First-principles data

intermediate of the gas-phase ligand exchange Ir(acac)(cod) + BCl3 → Ir(cod)Cl + BCl2OC(CH3)(CHC(CH3)(O)), singlet, with both the old and the new bonds; acac: acetylacetonate, cod: 1,5-cyclooctadiene by ωB97X-D3(BJ) → entropy at 298 K and 1 bar relative to the separated reactants -179.0 J/(mol K), total Hirshfeld charge on the first reactant's atoms 0.30 e
diamond-cubic germanium, substitutional Si neighboring the H interstitial, at the measured lattice, charge 0, spin 1/2, about C3v symmetry, nucleus: Ge with 4 Ge at 2.43 to 2.45 Å, 3.71 Å from the atom with the most spin, mean of 3 alike by PBEsol on HSE06 geometries (remark: this charge is never the stable one; probably depends on the cell's size; the isotropic part lacks core polarization) → isotropic ⁷³Ge hyperfine coupling a -11.3 MHz, axial ⁷³Ge hyperfine coupling b (A∥ = a + 2b) 0.10 MHz
a-SiO₂ slab with a surface OH concentration of 4.1 per nm², reaction O-H* + O-Y(MeCp)2* → (O)2Y(MeCp)* + MeCpH (later ligand exchange; following O-H* + Y(MeCp)3 → O-Y(MeCp)2* + MeCpH; the grafted Y is bonded to one O and one OH of the surface), 1.45 nm² cell by RPBE//r²SCAN+rVV10 (remark: not checked against measurements; one patch of a glass that a learned potential made) → reaction energy (to the separated products) 0.57 eV, reaction energy (to the separated products, at the best site found) 0.57 eV, reaction energy (to the adsorbed products, before desorption) 0.21 eV, desorption energy of the gaseous product 0.36 eV
elementary step NiCl₂(ads) → NiCl(ads) + Cl(ads) on CH₃-precovered (7.6 nm⁻²) δ-Ni₂Si(100) with Ni termination, indexed in the b < a < c setting, 1.05 nm² cell by harmonic transition-state theory on optB88-vdW//rev-vdW-DF2 (remark: the same calculation in rev-vdW-DF2 missed its lab check on clean surfaces' barriers; the surface itself rearranges; the layer rearranges into a higher form than its reference, and a lower one may exist; the saddle has no imaginary mode on a rigid slab; the search may have missed a lower arrangement of the layer) → log10 of the backward rate constant in s⁻¹ (300 °C, per site at unit coverages) 2.8
TiN/o-Hf₀.₅Zr₀.₅O₂/TiN stack in short circuit ((001)-oriented Pca2_1 film, Ti-terminated (111) electrodes), 8 cation planes thick, ordered alloy, rock-salt TiN strained to fit the film, abrupt single-domain model, polarization counted from cubic fluorite, with Sc in place of all the outermost cations and 1/2 O removed for each outermost cation at its top interface by TASK on r²SCAN+rVV10 geometries (remark: not checked against measurements; electrons in the film probably pin an interface's barrier) → difference between the polarities in the two interfaces' mean electron barrier (polarized up minus down) -0.63 eV
SiO₂/4H-SiC structure (polar faces) after nitridation, C atom (bonded to 1 H at 1.11 Å and 3 Si at 1.84 to 1.88 Å; bonded to the added H; 1.1 Å into the 4H-SiC from the interface at the C face (000-1) of 4H-SiC) at interstitial H (charge -1; 2.1 Å into the 4H-SiC from the interface at the C face (000-1) of 4H-SiC) in a stack by PBEsol ΔSCF on HSE06 geometries (remark: atoms' shifts narrowly missed their lab check; one small model of the interface) → core-level C 1s binding-energy shift (relative to the same atom without the defect) -2.70 eV, initial-state part of the C 1s shift (relative to the same atom without the defect) -2.80 eV, final-state (screening) part of the C 1s shift (relative to the same atom without the defect) 0.10 eV
decomposition AlH₂(CH₃)* → AlH₂* + CH₃* on CuAl(001) in its η2 phase (Al/Cu-terminated, axes b < c < a) by harmonic transition-state theory on RPBE//rev-vdW-DF2 → log10 of the forward rate constant in s⁻¹ (200 °C) 2.0, log10 of the forward rate constant in s⁻¹ (300 °C) 3.8, log10 of the forward rate constant in s⁻¹ (400 °C) 5.0, log10 of the backward rate constant in s⁻¹ (300 °C, per site at unit coverages) 6.0, log10 of the reaction probability per collision from the gas (300 °C) -0.1
ordered Hf₀.₅Zr₀.₅O₂ in Pc, no. 7, N substituting for O neighboring W substituting for Hf, polar orthorhombic phase, Hf and Zr in alternate (001) planes, charge -1, spin 1, on the O site with 2 Hf and 2 Zr at a mean 2.19 Å, about C1 symmetry, nucleus: Hf with 7 O at 2.05 to 2.27 Å, 3.53 Å from the atom with the most spin by PBEsol on HSE06 geometries (remark: hardly checked against measurements for such a metal; the isotropic part lacks core polarization) → isotropic ¹⁷⁷Hf hyperfine coupling a 4.78 MHz, axial ¹⁷⁷Hf hyperfine coupling b (A∥ = a + 2b) 0.34 MHz
fluorinated bixbyite Y2O3(111), with 3.1 bridging F per nm², etch step *YF + HF(g) → *YF-F + H (on 1 O), where F is shared with Y and Y (HF splitting its H-F bond), at a site with one Y that starts bonded to O at 2.21, O at 2.27, O at 2.30, O at 2.32, O at 2.34 and F at 2.40 Å, 1.94 nm² cell by HSE06-D3(BJ)//r²SCAN+rVV10 (remark: not checked against measurements) → reaction energy (from the separated reactants to the product) -1.57 eV
a shorted capacitor of wurtzite Al0.86B0.14N (0001) between V-ended VN(111) electrodes, 8 cation planes thick, ordered alloy with zigzag chains of the rarer cation, rock-salt VN strained to fit the film, single domain by spin-polarized r²SCAN+rVV10 on geometries relaxed without spin (remark: the same calculation in r2SCAN+rVV10 missed its lab check; an interface reacted; sensitive to spin; includes any change in the interface's bonding) → change in the electron barrier on polarization switching (pointing away from the electrode minus toward it) -0.19 eV
HCHO* → CH₂* + O* on Rh(111) at an hfac precoverage of 1.3 nm⁻², 1.57 nm² cell, hfac: hexafluoroacetylacetonate by rev-vdW-DF2 (remark: this method missed its lab check on clean surfaces' barriers) → activation barrier from the adsorbed reactant 1.10 eV, reverse activation barrier from the separately adsorbed products 1.32 eV
aminated monoclinic HfO2(001), with 3.8 bridging NH2 and 3.8 bridging OH per nm², then modified (added HCl: 1.9 per nm²), recoil ejection of HfCl from the surface, kick along the outward normal to the group HfCl as a whole with ligands that it shared with its neighbours, which has 6 Hf-O and 1 Cl-Hf bonds to the surface and whose Hf lies 3.18 Å below the highest atom, 1.06 nm² cell at 0 K by RPBE on r²SCAN geometries (remark: not checked against measurements) → frozen-atom removal energy (to take neutral HfCl far away with every atom frozen) 19.39 eV
layered hexagonal (held flat) ZnO with Na on 4.17% of the cation sites and In on 4.17% of the cation sites, stress-free, one quasi-random Zn44Na2In2O48 cell by r²SCAN+rVV10 (remark: the same calculation in HSE06 missed its lab check) → theoretical band gap (counting any defect levels) 1.2 eV
wurtzite AlN in P63mc, Re on Al's site, charge +3, spin 1/2, about Cs symmetry, nucleus: Al with 4 N at 1.85 to 1.99 Å, 3.13 Å from the atom with the most spin by PBEsol on HSE06 geometries → quadrupole coupling eQVzz/h of ²⁷Al 12.4 MHz, net spin on the atom (in its Voronoi cell) 0.014 electrons
gaseous Ru(CO)3(CNMe), name: tricarbonyl(methyl isocyanide)ruthenium by G0W0@ωB97X-D3(BJ)//ωB97X-D3(BJ) (remark: not checked against measurements) → binding energy of occupied level 13 (counted from the highest, with levels of like energy grouped) 18.6 eV, binding energy of occupied level 14 (counted from the highest, with levels of like energy grouped) 19.1 eV, binding energy of occupied level 15 (counted from the highest, with levels of like energy grouped) 25.6 eV, binding energy of occupied level 16 (counted from the highest, with levels of like energy grouped) 30.5 eV, binding energy of occupied level 17 (counted from the highest, with levels of like energy grouped) 33.9 eV
fluorinated monoclinic ZrO₂(001) surface bearing 7.5 bridging F/nm², after 5.6 O/nm² were each substituted by 2 F, 1.07 nm² cell by r²SCAN+rVV10 (remark: from a provisional projection) → mean ICOHP of the intact back bonds to F, O before the modification (surface Zr bonded to 2 F of the added atoms) -3.66 eV, mean ICOHP of the intact back bonds to F, O after the modification (surface Zr bonded to 2 F of the added atoms) -3.87 eV
amorphous In-Ga mixed oxide with a molar In-to-Ga ratio of 1:2, O atom (neighbours Ga at 1.88 Å (which has 4 O), Ga at 1.99 Å (4 O), In at 2.21 Å (4 O); 5.85 Å from the defect) at an O vacancy holding one H (charge 0; as H on metal; the missing O was bonded to 4 In; nearest metals In at 2.0 Å, In at 2.3 Å, In at 2.4 Å, Ga at 3.4 Å and Ga at 3.6 Å) by LAK on r²SCAN geometries (remark: not checked against measurements; a learned potential made the glass; it may ionize in a larger cell; this form is never the stable one in HSE06) → isotropic ¹⁷O hyperfine coupling -100 MHz, principal ¹⁷O hyperfine value (smallest in size) -96.0 MHz, principal ¹⁷O hyperfine value (middle in size) -96.0 MHz, principal ¹⁷O hyperfine value (largest in size) -108 MHz
zircon-type hafnium(IV) silicate, P substituting for Si neighboring P substituting for Si, in its lowest form at each charge by HSE06 (remark: not checked against measurements) → change in formation energy at a hydrostatic volume change of -1.5% (charge 0) 54 meV, change in formation energy at a hydrostatic volume change of +1.5% (charge 0) -68 meV, change in formation energy at -2% biaxial strain in the (001) plane (charge 0) 1 meV, change in formation energy at +2% biaxial strain in the (001) plane (charge 0) -80 meV, change in formation energy at -1% strain under uniaxial stress along [100] in the most favourable orientation (charge 0) 0 meV, change in formation energy at +1% strain under uniaxial stress along [100] in the most favourable orientation (charge 0) -12 meV
diffusion of the Al self-interstitial along the coincidence interface of RuAl(110) with Ti(0001), matched at 10:18 surface cells, rotated by 5.3°, Ti strained by -2.2% and -4.2% by RPBE (remark: the same calculation in r2SCAN missed its lab check; an idealized interface; metastable, as the host can rebuild around the defect; a path might leave an antisite behind; may depend on the cell's width) → migration barrier (along [001]) 2.02 eV, migration barrier (along [1-10]) 2.02 eV
water attack on B(OH)₂–OSi(OH)₃ with B–O bond rupture in the aqueous phase (molecular model of borosilicate glass), 2 further explicit waters, in pure water, associative path by DLPNO-CCSD(T)/CBS//B3LYP-D4 plus ωB97M-V/SMD solvation (remark: this method missed its lab check; the change with temperature is unreliable) → log10 of the Eyring rate per bond in s⁻¹ (80 °C, in pure water) -1.1, log10 of the Eyring rate per bond in s⁻¹ (160 °C, in pure water) -0.4
Nb₄N₃ in I4/mmm, no. 139, vacancy-assisted vanadium migration, on Nb's site, paired with a vacancy of Nb by RPBE on r²SCAN geometries (remark: the same calculation in r2SCAN missed its lab check) → activation energy of diffusion at a fixed vacancy concentration 3.05 eV
bare (0001) surface of β-Si₃N₄ in a reconstructed form, one impact of a neutral 25 eV N atom, incident along the normal, on a line that passes 1.78 Å from N 0.8 Å below the top and 0.46 Å from Si 1.9 Å below the top, slab at 0 K, depths below the host's highest atom, negative above it by r²SCAN molecular dynamics (remark: one trajectory, not a mean) → kinetic energy of the projectile (at 0.5 fs) 25.05 eV, kinetic energy of the projectile (at 3.9 fs) 24.97 eV, kinetic energy of the projectile (at 7.3 fs) 24.46 eV, kinetic energy of the projectile (at 10.7 fs) 23.59 eV, kinetic energy of the projectile (at 14.8 fs) 8.68 eV, kinetic energy of the projectile (at 15.3 fs) 5.55 eV
Pt₂Al₃ in P-3m1, no. 164, freestanding 0.63-nm-thick (01-12)-oriented thin film, 9 atomic layers, 300 K, current along [2-1-10] by PBEsol on rescaled r²SCAN geometries (remark: not checked against measurements) → ballistic conductance per width 4.48 G₀/nm, ballistic conductance per cross-sectional area 0.548 ×10¹⁵ S/m², ratio to the bulk's ballistic conductance per area 1.13, ratio to the bulk's conductivity (at the same constant relaxation time) 0.795
amorphous In-Ga-Zn-O (In:Ga:Zn = 2:1:3), Ga atom (bonded to 4 O at 1.81 to 1.88 Å), defect-free, quenched sample 4 by r2SCAN (remark: such values missed their lab check; a learned potential made the glass) → quadrupole coupling C_Q of ⁷¹Ga 16.9 MHz, field-gradient asymmetry η 0.87